Simulation summary

RuIr₂Zn₉ (I4/mmm)
functional: r2SCAN
net magnetic moment: 0.00 μB per atom